Computed values

Q: What does r2SCAN meta-GGA give for amorphous Zn51Ga49 oxide (remark: a learned potential made the glass)?
A: The static dielectric constant is 12.4.

Task: estimate the r2SCAN+rVV10 result for H36N19Si45 glass (mass density 2.043 g cm⁻³) (remark: a learned potential made the glass).
Answer: Young's modulus 73.7 GPa, mean bond length 2.021 Å, energy of formation ΔE_f -0.254 eV per atom and pressure 1.2 GPa

Q: What does r2SCAN+rVV10 give for HfO2–Ta2O5–La2O3 glass (70.1 mol% HfO2, 24 mol% Ta2O5, 5.8 mol% La2O3) (remark: a learned potential made the glass)?
A: The density ρ is 8.579 g/cm³, the Young's modulus is 115 GPa, the mean number of nearest neighbours around a cation is 6.36, the mean bond length is 2.112 Å and the energy of formation ΔE_f is -3.47 eV per atom.

Q: What does r2SCAN with HSE06's shift give for Al2O3–La2O3–HfO2 glass (31.7 mol% Al2O3, 27 mol% La2O3, 41.3 mol% HfO2) (remark: a learned potential made the glass)?
A: The computed Tauc-plot optical bandgap is 5.73 eV and the index of refraction at 633 nm is 1.929.

Task: estimate the r2SCAN+rVV10 result for Ge16As44P7Se33 glass (at.%) (remark: a learned potential made the glass).
Answer: density ρ 4.449 g/cm³, Young's modulus 22.8 GPa, average CN 2.83, mean bond length 2.430 Å and energy of formation ΔE_f -0.00897 eV per atom

Task: estimate the r2SCAN+rVV10 result for B40H31N29 glass (mass density 2.009 g cm⁻³) (remark: a learned potential made the glass).
Answer: Young's modulus 154 GPa, average CN 3.70, mean bond length 1.545 Å, energy of formation ΔE_f -0.577 eV per atom and pressure 4.7 GPa

Q: What does r2SCAN meta-GGA give for HfO2–Al2O3–La2O3 glass (62.1 mol% HfO2, 20 mol% Al2O3, 17.9 mol% La2O3) (remark: a learned potential made the glass)?
A: The static dielectric constant is 18.9.

Task: estimate the r2SCAN meta-GGA result for Al2O3–CaO glass (47.1 mol% Al2O3, 52.9 mol% CaO) (remark: a learned potential made the glass).
Answer: static dielectric constant 9.37

Q: What does r2SCAN meta-GGA give for SiO2–ZnO glass (80 mol% SiO2, 20 mol% ZnO) (remark: a learned potential made the glass)?
A: The static dielectric constant is 4.96.

Task: estimate the HSE06 hybrid DFT result for Ga5Ge6As27Te62 glass (at.%) (remark: a learned potential made the glass).
Answer: computed band gap E_g excluding band-tail states 1.32 eV

Q: What does r2SCAN with HSE06's shift give for ZnO–In2O3–SnO2–Ga2O3 glass (57.1 mol% ZnO, 16.1 mol% In2O3, 18.6 mol% SnO2, 8.1 mol% Ga2O3) (remark: a learned potential made the glass)?
A: The index of refraction at 633 nm is 2.080.

Q: What does r2SCAN with HSE06's shift give for Ge33As9Te58 glass (at.%) (remark: a learned potential made the glass)?
A: The index of refraction at 1550 nm is 4.539.

Task: estimate the r2SCAN with HSE06's shift result for amorphous Ti51Al27Nb22 oxide (remark: a learned potential made the glass).
Answer: computed Tauc-plot optical bandgap 4.06 eV and index of refraction at 633 nm 2.213

Task: estimate the r2SCAN with HSE06's shift result for TiO2–BaO glass (74 mol% TiO2, 26 mol% BaO) (remark: a learned potential made the glass).
Answer: computed Tauc-plot optical bandgap 4.42 eV and index of refraction at 633 nm 2.158

Q: What does r2SCAN with HSE06's shift give for amorphous Hf48Sc36La16 oxide (remark: a learned potential made the glass)?
A: The computed Tauc-plot optical bandgap is 5.47 eV and the index of refraction at 633 nm is 2.091.

Task: estimate the r2SCAN with HSE06's shift result for ZnO–SiO2–SnO2–In2O3 glass (53.4 mol% ZnO, 28.3 mol% SiO2, 13.6 mol% SnO2, 4.7 mol% In2O3) (remark: a learned potential made the glass).
Answer: index of refraction at 633 nm 1.846